With r2SCAN+rVV10, we obtain for amorphous La–Y–O (24.4 at.% La, 15.6 at.% Y and 60 at.% O) (remark: a learned potential made the glass; this method failed its lab check; its conductivities tend to be low) a Allen-Feldman thermal conductivity at 300 K of 0.738 W/(m K) and a thermal diffusivity at 300 K of 0.349 mm²/s.
Calculations on amorphous Hf–Sc–O–N (26 at.% Hf, 11.7 at.% Sc, 48 at.% O and 14.3 at.% N) with r2SCAN+rVV10 (remark: a learned potential made the glass) yield a Cahill-Pohl minimum thermal conductivity at 300 K of 0.96 W/(m K), a Cahill-Pohl minimum thermal conductivity at high temperature of 1.1 W/(m K), a longitudinal speed of sound of 5.08 km/s and a transverse speed of sound of 2.67 km/s.
Calculations on electrons trapped by the film itself in amorphous ZrO2 (mean over sites) with HSE06 (remark: this method missed its lab check; a learned potential made the glass) yield a vertical level above valence band (charge -1 to 0) of 3.44 eV, a vertical level below conduction band (charge -1 to 0) of 1.76 eV, a vertical level above valence band (charge -2 to -1) of 3.80 eV and a vertical level below conduction band (charge -2 to -1) of 1.41 eV.
Calculations on amorphous GeAsTe (atomic ratio Ge:As:Te = 34:5:61) with a learned potential yield a density of 5.282 g/cm³, a number density of 29.931 atoms/nm³ and a mean coordination of 2.826.
With r2SCAN+rVV10, we obtain for amorphous Al67Hf17La16 oxide (remark: a learned potential made the glass; this method failed its lab check; its conductivities tend to be low) a Allen-Feldman thermal conductivity (600 K) of 1.13 W/(m K).
With r2SCAN+rVV10, we obtain for amorphous GeSbTeSe (atomic ratio Ge:Sb:Te:Se = 22:5:49:24) (remark: a learned potential made the glass; this method failed its lab check; its conductivities tend to be low) a Allen-Feldman thermal conductivity (100 K) of 0.116 W/(m K), a Allen-Feldman thermal conductivity (150 K) of 0.120 W/(m K), a Allen-Feldman thermal conductivity (200 K) of 0.122 W/(m K), a Allen-Feldman thermal conductivity (250 K) of 0.122 W/(m K), a Allen-Feldman thermal conductivity (400 K) of 0.123 W/(m K) and a Allen-Feldman thermal conductivity (500 K) of 0.124 W/(m K).
Calculations on amorphous Zn78Si22 oxide with r2SCAN+rVV10 (remark: a learned potential made the glass) yield a harmonic heat capacity (100 K) of 0.248 J/(g K), a harmonic heat capacity (150 K) of 0.351 J/(g K), a harmonic heat capacity (200 K) of 0.430 J/(g K), a harmonic heat capacity (250 K) of 0.490 J/(g K), a harmonic heat capacity (300 K) of 0.535 J/(g K) and a harmonic heat capacity (400 K) of 0.597 J/(g K).
Calculations on amorphous Sn–In–Ga–Si–O (10.6 at.% Sn, 10.3 at.% In, 9.5 at.% Ga, 6.2 at.% Si and 63.4 at.% O) with r2SCAN+rVV10 (remark: a learned potential made the glass) yield a harmonic heat capacity (100 K) of 0.180 J/(g K), a harmonic heat capacity (150 K) of 0.265 J/(g K), a harmonic heat capacity (200 K) of 0.333 J/(g K), a harmonic heat capacity (250 K) of 0.385 J/(g K), a harmonic heat capacity (300 K) of 0.424 J/(g K) and a harmonic heat capacity (400 K) of 0.477 J/(g K).
Calculations on amorphous CuZrAl (atomic ratio Cu:Zr:Al = 46:46:8) with r²SCAN (remark: a learned potential made the glass; this method failed its lab check) yield a total thermal conductivity (600 K) of 9.30 W/(m K).
Calculations on amorphous Ni66B15P11Si8 with r²SCAN (remark: a learned potential made the glass) yield a density of 7.47 g/cm³.
With r2SCAN with HSE06's shift, we obtain for amorphous Al–Zr–Y–O (26.2 at.% Al, 7.7 at.% Zr, 4.6 at.% Y and 61.5 at.% O) (remark: a learned potential made the glass) a calculated Tauc gap of 5.542 eV and a refractive index at 633 nm of 1.823.
With HSE06, we obtain for O on N's site in amorphous Si2N2O (remark: this method missed its lab check in oxides; a learned potential made the glass) a standard deviation over sites of the vertical level above valence band (charge 0 to +1) of 0.66 eV and a standard deviation over sites of the vertical level above valence band (charge 0 to -1) of 0.73 eV.